[PBE+U] BaSrMn2O6 in P63/mmc: total magnetic moment per atom = 0.00 Bohr magnetons per atom
[GGA-PBE] MgMnF4 in Cmmm: total magnetic moment per atom = 0.83 Bohr magnetons per atom
[GGA-PBE] monoclinic CaMnSSe in Cm, No. 8, uniaxial strain ∥ [100]: -0.8%: total magnetic moment per atom = 0.00 Bohr magnetons per atom
[r²SCAN] rhombohedral CrNbCSi in R3m, No. 160, -2.4% (0001) biaxial strain, out-of-plane dimension fixed: total magnetic moment per atom = 0.50 Bohr magnetons per atom